First-principles data

| crystal | space group | system | functional | remark | result |
|---|---|---|---|---|---|
| monoclinic ordered Zn0.5Cd0.5S0.25Te0.75 | C2 | - | PBEsol | doubtful | ε∞ (isotropic average) 8.570; n∞ (orientational average) 2.927 |
| Be2Sn2PAs3 | C2 | - | PBEsol | doubtful | ε∞ (isotropic average) 12.97; n∞ (orientational average) 3.602 |
| tetragonal BiBa2Rb2Sb | P-4m2 | - | PBEsol | doubtful | ε∞ (isotropic average) 6.552; n∞ (orientational average) 2.560 |
| cubic HgBaNaAs | F-43m | - | PBEsol | doubtful | ε∞ (isotropic average) 21.45; n∞ (orientational average) 4.631 |
| orthorhombic CdCa2AsSb | Cmc2_1 | with the lattice vectors of Ca2MgAsSb | PBEsol | doubtful | ε∞ (isotropic average) 12.10; n∞ (orientational average) 3.478 |
| triclinic ordered YInSe1.5S1.5 | P1 | - | r2SCAN | - | ε∞ (isotropic average) 7.434; n∞ (orientational average) 2.727 |
| orthorhombic Pb3BaS4 | Cmmm | [010] axis strained uniaxially by -0.8% | PBEsol | doubtful | ε∞ (isotropic average) 12.14; n∞ (orientational average) 3.484 |
| monoclinic ordered Mg0.5Cd0.25Zn0.25O | Cm | - | r²SCAN+D3(BJ)-ATM | - | ε∞ (isotropic average) 3.649; n∞ (orientational average) 1.910 |
| Cs2InBiI6 | R-3 | - | r2SCAN | doubtful | ε∞ (isotropic average) 6.749; n∞ (orientational average) 2.598 |
| orthorhombic HfSr2S4 | Pbam | [010] axis strained uniaxially by -0.5% | PBEsol | doubtful | ε∞ (isotropic average) 6.284; n∞ (orientational average) 2.507 |
| rhombohedral SrBaPBr | R3m | - | r2SCAN | - | ε∞ (isotropic average) 4.981; n∞ (orientational average) 2.232 |
| CaPb2F6 | Immm | on the lattice of SrPb2F6 | N12 | - | ε∞ (isotropic average) 2.791; n∞ (orientational average) 1.671 |
| orthorhombic In2Cd3Zn2S8 | F222 | - | r²SCAN+D3(BJ)-ATM | - | ε∞ (isotropic average) 5.492; n∞ (orientational average) 2.344 |
| rhombohedral ordered Mg0.5Hg0.25Zn0.25S | R3m | - | PBEsol | doubtful | ε∞ (isotropic average) 5.805; average lattice thermal conductivity at 300 K 3.649 W/(m K); 300 K lattice thermal conductivity (LTC) transverse to the c axis 4.965 W/(m K); lattice thermal conductivity (κxx + κyy + κzz)/3 at 300 K with one isotope per element 3.745 W/(m K); n∞ (orientational average) 2.409 |
| orthorhombic ordered Cs0.2Rb0.8I | Immm | - | PBEsol | - | ε∞ (isotropic average) 2.871; n∞ (orientational average) 1.694 |
| trigonal Al5InP3Sb3 | P3m1 | - | AK13 | doubtful | ε∞ (isotropic average) 8.302; n∞ (orientational average) 2.881 |